barium indium germanide (Ba₃In₂Ge₂) [Immm, no. 71]
functional: DFT (PBEsol)
mean atomic volume: 33 Å³ per atom

ZrRh₂ intermetallic [Pnma, no. 62], (100) slab, 5.5 Å thick layer
functional: DFT (PBEsol)
γ_surf: 2.3 J m⁻²

InAl3P2Sb2 [Cmm2]
functional: MACE-MPA-0 (machine-learned potential)
shear modulus (VRH average): 29.72 GPa
Young's modulus E in the Hill approximation: 77.39 GPa
Poisson's ratio from the Hill-averaged bulk and shear moduli: 0.302
calculated Vickers hardness (empirical relation): 4.488 GPa

BiO₆PbScSr [R3, no. 146]
functional: r2SCAN meta-GGA
aggregate shear-wave velocity VS: 2.551 km s⁻¹
θD from the mean sound velocity: 352.5 K

ZrInSn intermetallic [Cmcm, no. 63]
functional: HSE06 hybrid DFT
near-Fermi-level density of states (DOS, window half-width ≈ 0.4 eV): 0.411 states/eV per atom

Ba₆PtAu₂Zn intermetallic [R3, no. 146], point defect V_Ba⁰ (site 1 of 2), 30 atoms per supercell, pure elements as reference
functional: HSE06 hybrid DFT
remark: doubtful: it includes the strain energy of another functional's geometry
energy of formation: 1.2 eV

magnesium scandium nitride (MgSc₂N) [P6₃/mmc, no. 194]
functional: DFT-LDA
remark: doubtful: it includes the strain energy of another functional's geometry
formation energy from the elements: -1.2 eV atom⁻¹

(100) ramsdellite O₂Ti surface [Pnma, no. 62], 18.8 Å thick layer
functional: HSE03
ionization energy: 8.9 eV
experiment: O2Ti (phase not stated): ionisation energy 7.3 eV

Co₂NiAl intermetallic [I-4m2, no. 119], (100) slab, 7.3 Å thick layer
functional: HSE06 hybrid DFT
computed E_gap: 0.0 eV

nickel germanide (Ni₅Ge) [Cmmm, no. 65]
functional: PBEsol+SOC
magnetic moment per atom: 0.1 μ_B/atom

tin germanide (Sn₃Ge₂) [F222, no. 22], point defect Si_Sn (site 2 of 3), substituted fraction x = 1/18
functional: DFT-LDA
near-Fermi-level density of states (DOS, window half-width ≈ 0.4 eV): 0.099 states/eV per atom

ClEuF [P4/nmm, no. 129]
functional: DFT (PBEsol)
largest atomic spin magnetic moment: 6.787 μB